Simulation summary

According to r2SCAN molecular dynamics, the recoil ejection of H from the surface of initially clean Si(100)-p(2×2) (asymmetric dimers) with 0.8 HF/nm² added (single recoil event of 3.666 eV, H knocked outward at 0° to the surface normal, starting 0.07 Å below the highest atom, 1 H-Si bond to the substrate, 1.18 nm² supercell at 0 K) has a ΔPE at 2.15 fs of 1.10 eV, a ΔPE at 4.98 fs of 2.47 eV, a ΔPE at 9.26 fs of 3.09 eV and a ΔPE at 15.41 fs of 3.35 eV.